DFT results

## BiSbS3, freestanding sheet
DFT-r2SCAN results
remark: doubtful
ionization potential: 6.25 eV

## matlockite-type bismuthyl iodide
vdW-DF2 results
formation energy: -1.17 eV/atom

## rhombohedral B4NPAs2 (space group R3m, rhombohedral)
GFN1-xTB (tight binding) results
remark: without LO-TO splitting
highest zone-center phonon: 917 cm-1

## rhombohedral BaLaSn2O6 (space group R32, rhombohedral)
BLYP results
density of states within about 0.2 eV of the Fermi level: 0.107 states/eV per atom

## rhombohedral Ni2SSe (space group R-3m, rhombohedral)
DFT-PBE results
density of states within about 0.2 eV of the Fermi level: 0.633 states/eV per atom
mean Fermi velocity: 4.964 10⁵ m/s

## orthorhombic Ga2AlAs3 (space group Imm2, orthorhombic), +1.5% equibiaxial strain in (001), other strain components zero
DFT-PBE results
computed band gap: 0.35 eV

## rhombohedral InGaAl2Se6 (space group R3, rhombohedral), +1.2% (0001) biaxial strain
DFT-PBE results
strain normal to the (0001) plane: -0.826 %

## trigonal Nb2Se3Te (space group P-3m1, trigonal), 20% unlike-species pairs, P-3m1 ordering
DFT-PBE results
computed band gap: 0.00 eV